Simulation summary

| Crystal | Symmetry | Case | Theory | Remark | Result |
|---|---|---|---|---|---|
| oxidative addition Cu(acac)(g) + SiH4(g) → CuH(SiH3)(acac)(g) | - | acac: acetylacetonate | PW6B95-D3(BJ)//ωB97X-D3(BJ) | the same calculation in ωB97M-V missed its lab check on transition metals' reaction enthalpies; a species has a lower, rearranged form; a species is a high-lying triplet, not what would really form | reaction enthalpy at 298 K 189.9 kJ/mol |
| amorphous indium zinc oxide with an atomic In:Zn ratio of 1:5 | - | O atom (neighbours Zn at 1.98 Å (which has 4 O), Zn at 2.00 Å (4 O), In at 2.08 Å (5 O), In at 2.29 Å (6 O)), defect-free, melt-quenched sample 5, broadened by 1 eV, energy scale aligned to the experimental peak of ZnO | r2SCAN with a full core hole | not checked against measurements; a learned potential made the glass | peak cross-section of the O K-edge absorption (1st of 2 peaks) 0.85 Mb; peak cross-section of the O K-edge absorption (2nd of 2 peaks) 1.08 Mb |
| gas-phase reaction Sn(CH3)F3 + HF → SnF4 + CH4 | - | - | transition-state theory with Eckart tunneling on ωB97M-V//ωB97X-D3(BJ) | this method missed its lab check on rates | log10 of the reaction probability per collision (100 °C, high-pressure limit) -20.8; log10 of the reaction probability per collision (200 °C, high-pressure limit) -17.4; log10 of the reaction probability per collision (300 °C, high-pressure limit) -15.1; log10 of the reaction probability per collision (400 °C, high-pressure limit) -13.4 |
| initially clean MgO(100) in which O is replaced by 2 Cl, 5.7 per square nanometre | - | recoil ejection of MgCl from the surface, outward-normal kick to the whole MgCl group incl. shared ligands, 5 Mg-Cl and 1 Cl-Mg bonds to the surface, Mg 1.42 Å below the highest atom, 1.41 nm² cell, 0 K | RPBE on r2SCAN geometries | not checked against measurements | frozen-atom removal energy (to take neutral MgCl far away with every atom frozen) 6.21 eV |
| reaction Ir(C2H4)2(Cp)* → Ir(C2H4)(Cp)* + C2H4* on Ir(211) precovered with 4.4 CO per nm² | - | 1.82 nm² of surface per periodic cell | RPBE//rev-vdW-DF2 | an adsorbate's ring lies on the surface, and has nearly left its metal; the barrier may be far too high, as the path may not begin at the reactant's lowest pose | activation barrier from the adsorbed reactant 1.16 eV; reverse activation barrier from the separately adsorbed products 2.42 eV |
| Si0.5Ge0.5(100)-p(2×2) (clean, buckled dimers) | - | one impact of a neutral 35 eV Ar atom, normal incidence, aimed 0.1 Å from the highest Si atom, along a line passing 0.10 Å from Si 0.9 Å below the top and 1.97 Å from Ge 3.1 Å below the top, slab at 0 K, depths measured down from the host's highest atom, negative above it | r2SCAN molecular dynamics | one trajectory, not a mean | kinetic energy of the slab (at 38.6 fs) 22.47 eV; kinetic energy of the slab (at 62.6 fs) 22.12 eV; kinetic energy of the slab (at 111.4 fs) 11.25 eV; kinetic energy of the slab (at 156.4 fs) 6.95 eV; kinetic energy of the slab (at 204.4 fs) 8.03 eV; kinetic energy of the slab (at 246.4 fs) 7.89 eV |
| a-Al2O3 on monolayer MoS2 | - | Al atom (bonded to 3 O at 1.68 to 1.81 Å and 1 S at 2.41 Å; bonded to the added S; 2.0 Å into the amorphous Al2O3 from the interface) at S on O's site (charge +2; 0.6 Å into the amorphous Al2O3 from the interface) in a stack | HSE06 ΔSCF on HSE06+D3(BJ) geometries | atoms' shifts narrowly missed their lab check; one small model of the interface; includes a wider rearrangement of the stack; atoms move off their sites; the frozen core made Al's shifts 12% off in test molecules | core-level Al 2p binding-energy shift (relative to the mean line inside the amorphous Al2O3 without the defect) 0.34 eV |
| a single Mo adatom on Cu(111) with Cr in a quarter of its top layer | - | - | transition-state theory on r2SCAN+rVV10 with PBEsol's prefactor | not checked against measurements; functionals disagree on its spin; the added element's arrangement is assumed | rate per path of hopping in the easiest direction (25 °C) 6.9e+09 s⁻¹; rate per path of hopping in the easiest direction (100 °C) 2.2e+10 s⁻¹; rate per path of hopping in the easiest direction (250 °C) 8.2e+10 s⁻¹ |
| AlN (wurtzite), Ca content 16.7% and Ti content 16.7% of cation sites | - | biaxially strained (+2%) (0001) film, single Al32Ca8Ti8N48 SQS, coherent polarization reversal through the layered hexagonal phase | HSE06 on r2SCAN+rVV10 geometries | not checked against measurements | switching barrier 217.4 meV per formula unit |
| transition state for F diffusion into Si-terminated TaSi2(10-12) | - | 9.8 fluorine atoms per square nanometre adsorbed (10 per cell), the most weakly bound one between its most stable site up to 2.15 Å deep and its most stable site 2.15 to 4.3 Å deep, the others staying on the surface | rev-vdW-DF2 | the layer reconstructs the surface, and other reconstructions may be lower; the saddle leads to a state with a displaced host atom | largest displacement of a host atom (in the cell, from all its F atoms together) 2.00 Å; strain energy of the host lattice (in the cell, from all its F atoms together) 5.79 eV |
| N-doped Si3Ge (P-4m2, 0.521% of Si sites substituted, 1.9×10²⁰ cm⁻³) | - | ordered alloy, periodic neutral doping, site next to 4 Si atoms, host r2SCAN lattice, single mirror plane at the site, without spin-orbit coupling | LAK on r2SCAN geometries | not checked against measurements | magnetic moment per dopant 1 μB; magnetic moment on N 0.06 μB; magnetic moment on N's neighbors 0.26 μB |
| α-Al2O3 | R-3c | N on O's site next to Si on Al's site, in its lowest form at each charge | hybrid DFT (HSE06) | the supercell may bias an open shell's anisotropy; not checked against measurements | change in formation energy at a hydrostatic volume change of -1.5% (charge +1, Fermi level at the valence band top) -8 meV; change in formation energy at a hydrostatic volume change of +1.5% (charge +1, Fermi level at the valence band top) 8 meV; change in formation energy at -2% biaxial strain in the (001) plane (charge +1, Fermi level at the valence band top) 40 meV; change in formation energy at +2% biaxial strain in the (001) plane (charge +1, Fermi level at the valence band top) 164 meV; change in formation energy at -1% strain under uniaxial stress along [100] in the most favourable orientation (charge +1, Fermi level at the valence band top) -6 meV; change in formation energy at +1% strain under uniaxial stress along [100] in the most favourable orientation (charge +1, Fermi level at the valence band top) 14 meV |
| free-standing (111) slab of polar orthorhombic (Pca21) ZrO2 with 6 cation layers | - | c polar, 92 Å² 1×2 cell, 2 × (OH⁻ on the P+ surface, H⁺ on the P− surface), 2 Y replacing Zr in the outermost cation layer at P+, 1 oxygen vacancy per cell | r2SCAN+rVV10 | not checked against measurements; sensitive to the arrangement of H; the k-mesh can miss a band edge | ionisation energy (polarization's positive face) 6.58 eV; ionisation energy (polarization's negative face) 6.30 eV; electron affinity (polarization's positive face) 2.29 eV; electron affinity (polarization's negative face) 2.02 eV; calculated band gap (counting any surface states) 4.29 eV |
| a-InGaZnO (In:Ga:Zn = 1:3:6) | - | O atom (neighbours Ga at 1.94 Å (which has 4 O), Zn at 2.00 Å (5 O), Zn at 2.03 Å (4 O), In at 2.17 Å (5 O); 2.52 Å from the defect) at an O vacancy (charge +2; the missing O was bonded to 1 In, 1 Ga and 2 Zn; nearest metals Ga at 2.2 Å, Zn at 2.2 Å, Zn at 2.3 Å, In at 2.5 Å and Zn at 2.9 Å) | LAK ΔSCF on r2SCAN geometries | not checked against measurements; a learned potential made the glass; without the cell's charged background, about 0.2 eV higher per unit of positive charge | core-level O 1s binding-energy shift (relative to its element's mean in the defect-free film) 0.88 eV |
| divanadium nitride | No. 162 | In_i | DFT (r2SCAN) | not checked against measurements | solution energy (against bulk In) 7.55 eV |
| the fourth transition state in the aqueous oxidation of the In-P bond of In(OH)2(H2O)-PH2 (a cluster model of InP) by H2O2 | - | 2 further explicit waters, etchant at 1 mol/L, multistep oxidation; at this point: In-O forms | B3LYP-D4/C-PCM | - | In-P distance (bond to the leaving group) 2.548 Å; magnitude of the imaginary frequency 65 cm-1; In-O distance (forming bond) 2.991 Å; angle between the forming bond and the bond to the leaving group 73 degrees |